Simulation summary

amorphous Al2SiO5, reaction Al-O + HF → Al-F + H-O of one molecule with one Al-O bond, at one 1.8 Å bond picked as typical, with the attacked Al bonded to 4 O, and the leaving O to 1 Si and 2 Al at angles of 92° and 138° to the bond by r2SCAN on r2SCAN+rVV10 geometries (remark: barely checked against measurements; a learned potential made the glass; other bonds change too; probably about 0.2 eV too low, to judge by coupled cluster on molecules; the search is unsure in glasses with a metal) -> transition-state energy (relative to the free gas and the empty glass) 1.28 eV, activation barrier (from the molecule's lowest state beside the bond) 0.47 eV
bare NiAl(110), HfCl4 adsorbed on a full inhibitor layer of aniline (bound by aniline → C6H6N* + ½ H2; 4.3 per nm²), 0.92 nm² cell, gas at 10 Pa by transition-state theory on optB88-vdW//r2SCAN+rVV10 (remark: not checked against measurements; with estimated vibrations) -> log10 of the equilibrium fractional coverage by the intact molecule, ignoring reactions (250 °C) -8.6
CoSi (space group P2_13, no. 198), F bound to the Co vacancy, F coordinated by 1 Si, vacancy formation energy included, F referenced to F2 gas and removed Co to elemental Co by r2SCAN+rVV10 on rescaled r2SCAN geometries (remark: not checked against measurements) -> solution energy (without zero-point energy) 1.18 eV, solution energy (with zero-point energy from r2SCAN) 1.20 eV
amorphous mixed oxide of indium, gallium and zinc in the atomic proportions 2:2:1, O atom (bonded to 1 In, 1 Ga and 1 Zn at 1.81 to 2.05 Å), quenched structure 3, no defects by HSE06 on r2SCAN geometries (remark: such values missed their lab check; a learned potential made the glass) -> quadrupole coupling C_Q of ¹⁷O 6.17 MHz
the gas-phase dissociative ionization e⁻ + TiCp(OMe)3 → TiCp(OMe)2 + OCH3⁺ (rearranged) + 2 e⁻ by PBE0-D3(BJ)//ωB97X-D3(BJ) (remark: not checked against measurements) -> thermochemical threshold energy at 0 K 10.72 eV
clean Cu(111), Cl atom (bonded to 3 Cu of the surface) of reacted Si(nPr)Cl3 (split into C3H7Cl2Si (on Cu) and Cl (on Cu)), 1.14 nm⁻² coverage by r2SCAN+rVV10 (remark: other products may be lower) -> shortest bond length Cl-Cu (to the surface) 2.35 Å, longest bond length Cl-Cu (to the surface) 2.39 Å, height above the adsorbate-free surface's top heavy atom 1.9 Å
clean TiN(100) surface, reaction [C2H6N]* + Mo(PhEt)2 → [C2H6N]Mo(PhEt)* + PhEt (Mo(PhEt)2 = bis(ethylbenzene)molybdenum) at a full inhibitor layer of bis(dimethylamino)dimethylsilane (bound by SiMe2(NMe2)2 → SiC4H12N* + C2H6N*; 1.1 per nm²), surface cell area 1.78 nm² by optB88-vdW//r2SCAN+rVV10 (remark: not checked against measurements; a structure isn't fully relaxed; from a constrained structure, not a true saddle; the true top may be higher) -> transition-state energy (relative to the separated reactants) 1.20 eV
amorphous Si3N4 with 4.3×10¹⁴ cm⁻² NH2 and 4.3×10¹⁴ cm⁻² NH, tricarbonyl(2,3-dimethylbutadiene)ruthenium adsorbed on a full inhibitor layer of acetic acid (bound by AcOH + NH2* → C2H3O2* + NH3; 4.3 per nm²), less one molecule per cell,, surface cell area 1.16 nm² by optB88-vdW//r2SCAN+rVV10 (remark: not checked against measurements; one patch of a glass that a learned potential made; the slab has a lower form) -> molecular adsorption energy (negative if bound) -0.95 eV
gas-phase dissociation Zn(acac)2⁻ → Zn(acac) + acac⁻, acac: acetylacetonato by ωB97M-V//ωB97X-D3(BJ) (remark: not checked against measurements) -> dissociation energy at 0 K 1.59 eV
reaction Ti(CH3)2(Cp)* → Ti(CH3)2* + (Cp)* on Si-terminated C49-TiSi2(021) (axes a < c < b) by harmonic transition-state theory on rev-vdW-DF2 (remark: this method missed its lab check on barriers; a bond is so stretched that an adsorbate may be little more than its pieces) -> log10 of the backward rate constant in s⁻¹ (300 °C, per site at unit coverages) 3.2
bond scission in adsorbed AlH(N(CH3)3) giving the adsorbates Al(N(CH3)3) and H on CoAl(110) with mixed Al/Co termination by optB88-vdW//rev-vdW-DF2 (remark: the same calculation in rev-vdW-DF2 missed its lab check) -> activation barrier from the adsorbed reactant 0.04 eV
OH-terminated amorphous HfO2 (6.7 OH nm⁻²), reaction C2H5* → C2H4 + H* at a full inhibitor layer of iodoethane (bound by EtI → C2H5* + I*; 1.7 per nm²), surface cell area 1.19 nm² by r2SCAN+rVV10 (remark: one patch of a glass that a learned potential made) -> Bader charge of the reacting H atom at the transition state 0.41 e
pair of neutral V and Os atoms in vacuum, lowest electronic state located, positive if the negative end points away from Os by scalar-relativistic r2SCAN -> dipole moment (0.7 Å apart) -2.69 D, dipole moment (0.8 Å apart) -2.40 D, dipole moment (0.9 Å apart) -2.50 D, dipole moment (1 Å apart) -2.74 D, dipole moment (1.1 Å apart) -2.87 D, dipole moment (1.2 Å apart) -2.79 D
3C-SiC (space group F-43m), B on C's site, charge -1, no free-carrier scattering by PBEsol (partly with r2SCAN force constants) + T-matrix and Boltzmann transport (remark: the same calculation in r2SCAN missed its lab check on dopants that give free carriers; the defect's scattering is probably a little low; the change in the bonds probably reaches beyond the atoms calculated) -> threshold defect concentration (lowering the lattice thermal conductivity at 300 K by 10%) 8.2e+19 cm⁻³
the reaction Mo(PhEt)2* → Mo(PhEt)* + PhEt* on Mo(321), PhEt: ethylbenzene by r2SCAN+rVV10//rev-vdW-DF2 (remark: the same calculation in rev-vdW-DF2 missed its lab check; the barrier may be too low, as DFT didn't follow the whole path) -> activation barrier from the adsorbed reactant 0.38 eV, energy of the transition state relative to the gas-phase reactant -6.00 eV
α-cristobalite SiO2(101) surface with 4.9 single silanol groups per nm², gain peak (mostly the O-H stretch of hydrogen-bonded OH bonded to Si; the lower in wavenumber of 2 such) in the infrared difference spectrum (after less before, reacting groups only, field normal to the surface, 20 cm-1 line width) of the step O-H* + Hf(MeCp)2Me(OMe) → O-Hf(MeCp)2(OMe)* + CH4, 1.6 nm² surface cell by r2SCAN+rVV10 (remark: such values missed their lab check in r2SCAN+rVV10; the product may have lower forms) -> harmonic wavenumber 3461 cm-1